Computed values

Crystal	Symmetry	Case	Method	Bulk modulus B [GPa]	measured
Pd6SnGeSi	P-6, No. 174	-	MACE-MPA-0 (machine-learned potential)	137	-
Ga2AlBN4	Cm, No. 8	-	PET-OMAD-S (machine-learned potential)	211	-
ScSbSe2Te	R3m, No. 160	-	DFT (LDA)	40	-
TaZrCu	I4mm, No. 107	-	DFT-PBEsol	149	-
rock-salt TiN	Fm-3m	-	PET-OMat-S (machine-learned potential)	278	bulk modulus 270 GPa (polycrystal, 298 K)
Pb2AlTaO6	Fm-3m, No. 225	-	MACE-MPA-0 (machine-learned potential)	166	-
MgO	Fm-3m	-	SevenNet-0 (machine-learned potential)	130	bulk modulus 162.8 GPa (periclase, 298 K, adiabatic, Voigt-Reuss-Hill average)
GaAlN2	R-3m, No. 166	-	PET-OMat-S (machine-learned potential)	214	-
Hg2SSe	P3m1, No. 156	-	DFT-r2SCAN	53	-
Bh CoPt	-	-	EAM (force field)	242	-
PdNiSi2	Pmn2_1, No. 31	-	DFT-PBEsol	171	-
Cu3Au-type ScPt3	-	-	DFT-PBE	198	-
Mg4Sb2O	I4/mmm, No. 139	-	SevenNet-l3i5 (machine-learned potential)	66	-
In2GaAl2Sb5	R3m, No. 160	-	PET-MAD-S 1.6 (machine-learned potential)	46	-
wurtzite GaAs	P63mc	-	BLYP	51	GaAs (cubic, F-43m): bulk modulus 75 GPa
Ga2AlAs2Sb	P3m1, No. 156	-	DFT-PBEsol	63	-
HgCdSTe	P3m1, No. 156	-	Stillinger-Weber (force field)	48	-
Th5Sb3	P6_3/mcm, No. 193	-	DFT-PBEsol	83	-
4H-Ge	-	-	r2SCAN+rVV10	71	Ge (diamond structure, Fd-3m): bulk modulus 74.9 GPa (295 K)
BaAgFeAs2	F222, No. 22	-	PET-OMat-S (machine-learned potential)	44	-
HfTi3C4	C2/m, No. 12	-	GFN1-xTB (tight binding)	227	-
CdZn3Te4	P3m1, No. 156	-	DFT-PBE	41	-
Pb2SbF	P4/mmm, No. 123	with the lattice vectors of Ba2SbF	DFT-PBEsol	15	-
YIn4N5	Immm	-	MACE-MPA-0+D3(BJ) (machine-learned potential)	171	-